Simulation summary

HSE06 run on amorphous InGaZnO₄ with one O atom replaced by N, at an O site originally bonded to Ga at 1.92 Å, Zn at 2.00 Å, Ga at 2.11 Å, In at 2.25 Å (remark: a learned potential made the glass; not checked against measurements, and a related check on crystals missed; a single hole may be bound too weakly; one site in one model; includes a lasting rearrangement of the glass) finished: effective two-electron correlation energy (U_eff) = -0.66 eV
r²SCAN run on Si monovacancy near the interface between HfO₂ and Si(001), 4.6 Å into the Si from interface 2, the lower (001) face of Si against HfO2, at a site bonded to 4 Si (remark: one site in one model; a nearby site is lower; a lower state of another sort isn't counted; the defect moves or rebonds away from this site; not converged with the cell's size; the same calculation in HSE06 missed its lab check) finished: effective correlation energy U_eff at charge state 0 = 0.85 eV, effective correlation energy U_eff at charge state -1 = 0.15 eV
TASK run on In vacancy near the interface of Al₂O₃ on an In-terminated InP(001) surface, 6.5 Å into the InP from interface 1, the upper cation-terminated (001) face of InP against Al2O3, at a site bonded to 4 P (remark: one site in one model; the defect moves or rebonds away from this site; the same calculation in HSE06 missed its lab check) finished: effective correlation energy U_eff at charge state -1 = -0.64 eV, effective correlation energy U_eff at charge state -2 = 0.17 eV
TASK run on interstitial In atom in the vicinity of the a-HfO₂/a-InGaZn₄O₇ interface, 2.7 Å into the amorphous HfO2 from interface 1, bonded to 5 O at charge +3, bonded to 2 Hf + 3 O at charge +1 (remark: one site in one model; not converged with the cell's size; the same calculation in HSE06 missed its lab check) finished: effective correlation energy U_eff at charge state +2 = -1.78 eV
HSE06+D3(BJ) run on Hf replacing Mo near the interface of amorphous HfO₂ on a single MoS₂ layer, 3.0 Å into the monolayer MoS2 from interface 2, at a site bonded to 6 S (remark: one site in one model; a broken-symmetry spin state) finished: effective correlation energy U_eff at charge state 0 = 0.53 eV, effective correlation energy U_eff at charge state -1 = 0.49 eV
HISS run on interstitial H near the interface of Al2O3 on Si(001), 1.0 Å into the amorphous Al2O3 from interface 2, the lower (001) face of Si against Al2O3, bonded to 1 O at charge +1, bonded to 1 Si at charge -1 (remark: one site in one model; its rebonding leaves an atom further out short of a bond; its depth differs with its charge; the same calculation in HSE06 missed its lab check) finished: effective correlation energy U_eff at charge state 0 = -2.57 eV
HSE06 run on Si monovacancy in the vicinity of the Si₀.₇₅Ge₀.₂₅(110)/SiO₂ interface with Si₀.₇₅Ge₀.₂₅ biaxially strained to the Si lattice parameter, 0.8 Å into the Si0.75Ge0.25 from interface 1, at a site bonded to 1 O + 3 Si (remark: one site in one model; includes a wider rearrangement of the stack; a charge may be bound only by the small cell; this method missed its lab check) finished: effective correlation energy U_eff at charge state 0 = 0.64 eV, effective correlation energy U_eff at charge state -1 = 0.63 eV
r²SCAN run on HfSiO₄/Si(001) interface with a nearby oxygen vacancy, 0.7 Å into the amorphous HfSiO4 from interface 2, the lower (001) face of Si against HfSiO4, at a site bonded to 2 Hf + 1 Si (remark: one site in one model; not converged with the cell's size; a lower structure may be missing; the same calculation in HSE06 missed its lab check) finished: effective correlation energy U_eff at charge state +1 = -0.24 eV
r²SCAN run on substitutional Si on an Al site near the amorphous Al₂O₃/amorphous SiO₂ interface, 4.9 Å into the amorphous Al2O3 from interface 2, at a site bonded to 5 O (remark: one site in one model; includes a wider rearrangement of the stack; not converged with the cell's size; the same calculation in HSE06 missed its lab check) finished: effective correlation energy U_eff at charge state 0 = -0.61 eV
r²SCAN run on C_i near the SiO₂/4H-SiC(0001) and (000-1) interfaces (structure model 3), 3.6 Å into the 4H-SiC from interface 2, the C face, (000-1), of 4H-SiC against SiO2, bonded to 1 C + 3 Si at charge +2, bonded to 1 C + 3 Si at charge -2 (remark: one site in one model; includes a wider rearrangement of the stack; not converged with the cell's size; its depth differs with its charge; the same calculation in HSE06 missed its lab check) finished: effective correlation energy U_eff at charge state -1 = 0.87 eV
r²SCAN run on Al vacancy in the interfacial region of pseudomorphic Al₀.₂₅Ga₀.₇₅N on GaN(0001), 1.0 Å into the Al0.25Ga0.75N from interface 2, the N face, (000-1), of GaN against Al0.25Ga0.75N, at a site bonded to 4 N (remark: one site in one model; the defect moves or rebonds away from this site; a broken-symmetry spin state; the same calculation in HSE06 missed its lab check) finished: effective correlation energy U_eff at charge state +2 = -0.42 eV, effective correlation energy U_eff at charge state +1 = 0.06 eV
HSE06 run on C substituting for Si close to the interface between Al₂O₃ and 4H-SiC(0001), 0.6 Å into the 4H-SiC from interface 2, the C face, (000-1), of 4H-SiC against Al2O3, at a site bonded to 4 C (remark: one site in one model; includes a wider rearrangement of the stack; not converged with the cell's size; this method missed its lab check) finished: effective correlation energy U_eff at charge state -1 = 1.23 eV
HSE06 run on interstitial O atom in the vicinity of the a-SiO₂/a-InGaZnO₄ interface, 3.7 Å into the amorphous InGaZnO4 from interface 1, bonded to 1 O at charge +2, bonded to 2 Ga + 1 In at charge -2 (remark: one site in one model; includes a wider rearrangement of the stack; the defect moves or rebonds away from this site; not converged with the cell's size; its depth differs with its charge; this method missed its lab check) finished: effective correlation energy U_eff at charge state +1 = -0.93 eV, effective correlation energy U_eff at charge state -1 = -0.61 eV
HSE06 (relaxed in HSE06) run on substitutional nitrogen impurity (N_O) in an amorphous oxide of Ga and Zn in the atomic ratio 2:1, at an O site originally bonded to Ga at 1.80 Å, Ga at 1.84 Å, Zn at 2.13 Å (remark: a learned potential made the glass; not checked against measurements, and a related check on crystals missed; one site in one model; includes a lasting rearrangement of the glass) finished: effective two-electron correlation energy (U_eff) = 0.03 eV
TASK run on a Si vacancy near the interface of SiO2 on Si(111), 1.5 Å into the Si from interface 2, at a site bonded to 4 Si (remark: one site in one model; a nearby site is lower; a lower state of another sort isn't counted; includes a wider rearrangement of the stack; the carrier is trapped on other atoms nearby; the same calculation in HSE06 missed its lab check) finished: effective correlation energy U_eff at charge state -1 = 0.74 eV
HSE06 run on interstitial O near the interface of amorphous HfO2 on amorphous Al2O3, 0.9 Å into the amorphous HfO2 from interface 1, bonded to 1 Hf + 1 O at charge +2, bonded to 2 Al + 1 Hf at charge -2 (remark: one site in one model; includes a wider rearrangement of the stack; not converged with the cell's size; its depth differs with its charge; this method missed its lab check) finished: effective correlation energy U_eff at charge state 0 = 0.40 eV, effective correlation energy U_eff at charge state -1 = -0.80 eV
HSE06 (relaxed in HSE06) run on interstitial O₂ in amorphous Ga-Zn-O (Ga:Zn = 1:1), at a site beside a void where it rests at charge 0 as a triplet O2 molecule, with O bonded to Zn at 2.36 Å, and O bonded to no metal (remark: a learned potential made the glass; not checked against measurements, and a related check on crystals missed; one site in one model) finished: effective two-electron correlation energy (U_eff) = 0.26 eV
TASK run on interstitial Cl atom in the vicinity of the a-HfO₂/a-In₃GaZn₂O₈ interface, 0.3 Å into the amorphous In3GaZn2O8 from interface 2, bonded to 1 O + 1 Zn at charge +1, bonded to 2 Hf + 1 Zn at charge -1 (remark: one site in one model; includes a wider rearrangement of the stack; the defect moves or rebonds away from this site; not converged with the cell's size; the same calculation in HSE06 missed its lab check) finished: effective correlation energy U_eff at charge state 0 = -1.00 eV
HSE06 run on Se on Si's site near the interface of pseudomorphic Si0.75Ge0.25 on Si(001), 2.1 Å into the Si0.75Ge0.25 from interface 1, at a site bonded to 4 Si (remark: one site in one model; this method missed its lab check) finished: effective correlation energy U_eff at charge state +1 = 0.35 eV
HISS run on vacant O site near the boundary between HfO₂ and GaN(0001), 1.5 Å into the amorphous HfO2 from interface 2, the N face, (000-1), of GaN against HfO2, at a site bonded to 3 Hf (remark: one site in one model; a nearby site is lower; a lower state of another sort isn't counted; the defect moves or rebonds away from this site; a lower structure may be missing; the same calculation in HSE06 missed its lab check) finished: effective correlation energy U_eff at charge state +1 = 2.15 eV
r²SCAN run on molecular O₂ trapped interstitially in an amorphous In/Ga/Zn oxide, In:Ga:Zn = 2:1:1, at a site beside a void where it rests at charge 0 as a triplet O2 molecule, with O bonded to In at 2.56 Å, and O bonded to no metal (remark: a learned potential made the glass; not checked against measurements, and a related check on crystals missed; one site in one model) finished: effective two-electron correlation energy (U_eff) = 0.17 eV
r²SCAN run on H_i in the interfacial region of Si₃N₄ on Si(111), 2.4 Å into the Si from interface 1, bonded to 1 Si at charge +1, bonded to 1 Si at charge -1 (remark: one site in one model; the same calculation in HSE06 missed its lab check) finished: effective correlation energy U_eff at charge state 0 = -0.54 eV
HISS run on near-interface V_S, amorphous SiO₂ on 1L MoS₂, 1.5 Å into the monolayer MoS2 from interface 1, at a site bonded to 3 Mo (remark: one site in one model; a broken-symmetry spin state; the same calculation in HSE06 missed its lab check) finished: effective correlation energy U_eff at charge state 0 = 1.24 eV
HSE06 run on substitutional N on an O site near the amorphous Al₂O₃/amorphous InGaZn₄O₇ interface, 5.2 Å into the amorphous Al2O3 from interface 1, at a site bonded to 3 Al (remark: one site in one model; this method missed its lab check) finished: effective correlation energy U_eff at charge state 0 = -0.08 eV